DFT results

Compound; Space group; Case; Theory; Remark; Surface energy relative to the bulk and H2 molecules [J/m²]
SiGe; No. 12; (001) slab, 20.1 Å slab, dangling bonds saturated with H; DFT-PBE; doubtful: it includes the strain energy of another functional's geometry; 0.386
cubic diamond (carbon); -; (111) slab, 8.2 Å slab, dangling bonds saturated with H; PW91; -; -1.033
diamond cubic elemental silicon; -; (110) slab, 9.6 Å slab, dangling bonds saturated with H; PET-MAD-S 1.6 (machine-learned potential); -; 0.241
wurtzite tin monocarbide; -; (11-20) slab, 7.1 Å slab, dangling bonds saturated with H; PET-OMat-S (machine-learned potential); -; -0.300
α-germanium; -; (111) slab, 6.6 Å slab, dangling bonds saturated with H; DFT-PBEsol; -; 0.304
wurtzite carborundum; -; (10-10) slab, 8.0 Å slab, dangling bonds saturated with H; DFT-PBE; doubtful: it includes the strain energy of another functional's geometry; -0.030
α-elemental tin; -; (110) slab, 6.9 Å slab, dangling bonds saturated with H; DFT (LDA); -; 0.334
SnSi2Ge3; P3m1; (11-20) surface, 4.0 Å film, hydrogen-capped; PET-OMat-S (machine-learned potential); -; 0.149
GeSi3; P21/m; (010) surface, 3.9 Å film, hydrogen-capped; SevenNet-0 (machine-learned potential); -; 0.012